DFT results

Q: What does r2SCAN meta-GGA give for InTa4Te8 (R3m)?
A: The atomic volume is 28.0 Å^3/atom.